Computed values

[LDA] w-AlN with 16.7% Y on the cation sublattice, ordered as complete columns parallel to c, unstressed, Al40Y8N48 simulation cell, polarization switching of 48 f.u. along the lowest unconstrained path identified (remark: not checked against measurements): energy barrier for polarization reversal = 77.2 meV per formula unit
[r²SCAN+rVV10] vacancy-compensated Y-doped Pca2₁ HfO2, Y on 6.25% of cation sites and vacancies on 1.56% of O sites, ε = -3% (biaxial), (111) film, Hf30Y2O63 SQS supercell, uniform P reversal along the tetragonal-mediated path (remark: not checked against measurements): energy barrier for polarization reversal = 42.0 meV per formula unit, E_reversed − E_initial (dopants fixed in place) = 21.0 meV per formula unit, spontaneous polarisation along c, taken as half the switched charge = 52.8 μC/cm², projection of the spontaneous electric polarisation onto the film normal = 31.8 μC/cm²